HSE06+D3(BJ) run on HfSi2S6 in No. 162 (remark: doubtful: it includes the strain energy of another functional's geometry) finished: formation energy referenced to the P-3m1 phases of SiS2 and HfS2 = 100.2 meV per atom